{"formula": "spinel CoCr2O4", "sg": "Fd-3m", "xc": "r²SCAN", "ρ [g/cm³]": 5.24, "energy relative to competing phases [meV atom⁻¹]": -42, "cohesive energy Ec [eV/atom]": 5.42, "measured": "density 5.2 g/cm³ (spinel, X-ray density)"}